* monoclinic InAl5Co8Mn2 [P2/m]: DFT-PBEsol density of states N(E) averaged over approximately EF ± 0.4 eV 0.631 states/eV per atom, DOS spin polarization near EF 38.89 %, largest local magnetic moment (spin contribution) 2.821 μ_B, MnCo4In3–MnCo4Al3 mixing energy (R-3m endmembers as reference) 29.64 meV per atom
* 2H-TaS2, point defect Bi_{Ta}, 12.5% Bi: r²SCAN+D3(BJ) lattice parameter a 3.392 Å, unit cell dimension c 12.14 Å, mean dopant–neighbour distance over the 6 closest atoms 2.683 Å, atomic volume change ΔΩ/Ω0 4.867 %